Simulation summary

| formula | space group | case | theory | density of states within about 0.2 eV of the Fermi energy [states/eV per atom] |
|---|---|---|---|---|
| Ni2Te | Cmcm | +1.5% biaxial strain in (010), no Poisson relaxation | HSE12 | 0.380 |